Computed values

crystal  space group  system  method  remark  result
the reaction Co(CO)3(NO)* → Co(CO)3* + NO* on Co/Si-terminated CoSi(100) precovered with 20.5 Co per nm²  -  1.17 nm² cell  harmonic transition-state theory on optB88-vdW//rev-vdW-DF2  the same calculation in rev-vdW-DF2 missed its lab check on clean surfaces' barriers; an adsorbed state may be short-lived; it may split as it lands; may be too fast, as any rise to the separated fragments isn't counted  decadic logarithm of the forward rate coefficient in s⁻¹ at 200 °C 11.5; decadic logarithm of the forward rate coefficient in s⁻¹ at 300 °C 11.9; decadic logarithm of the forward rate coefficient in s⁻¹ at 400 °C 12.2
ordered Sc0.125Al0.875N  Cm  Ir_Sc center, an ordered alloy  r²SCAN with HSE06 band edges  spin-orbit coupling matters here, and is left out; less sure for a partly filled d or f shell; the host's gap may be too narrow  (+/2+) charge transition level above the VBM 1.99 eV; (+/2+) charge transition level below the CBM 3.36 eV; (0/+) charge transition level above the VBM 2.73 eV; (0/+) charge transition level below the CBM 2.62 eV; (−/0) charge transition level above the VBM 3.40 eV; (−/0) charge transition level below the CBM 1.95 eV